Calculated properties

Formula  Space group  experimental value  Functional  Formation energy from the elements [eV/atom]
MoS2  P-6m2  MoS2 (P63/mmc): formation enthalpy = -0.954 eV/atom  HSE06+D3  -0.93
Ba2SrC4N2  P21/c  -  r²SCAN  -0.57
LuHf7Os8  #221  -  r²SCAN  -0.72
MgHgZn2Se4  I-42m  -  r²SCAN+rVV10  -0.82
GdAlWO6  #33  -  r²SCAN  -3.08
Bi3AsSe2  #15  -  r²SCAN+rVV10  -0.13
CaGaTiN3  Cc  -  r²SCAN  -1.26
HgIn2O4  #227  -  r²SCAN+rVV10  -1.47
BiAsSe3  #62  -  r²SCAN+rVV10  -0.25
Be3N2  #160  Be3N2 (Ia-3): formation enthalpy = -558.6 kJ/mol (298 K)  r²SCAN+rVV10  -1.21
stannite Cu2BeSnS4  -  -  r²SCAN  -0.62
CoO(OH)  Pnma  -  r²SCAN+rVV10  -1.29